Computed values

HF adsorbed on the clean W(110) surface (coverage 0.88 per nm², intact) was studied in r²SCAN+rVV10 (remark: at best metastable, as a reacted form is lower in r2SCAN+rVV10), where its min. d(F–W), adsorbate F to surface W equals 2.38 angstrom and its maximum change in F–H bond length upon adsorption equals 0.036 angstrom.